Computed values

Q: What does r2SCAN+rVV10 give for monoclinic Sn2In2S5 (P2_1/m)?
A: The formation energy is -0.53 eV per atom.

Task: estimate the r2SCAN meta-GGA result for MgTi3O4N2 (P1).
Answer: bulk modulus 201 GPa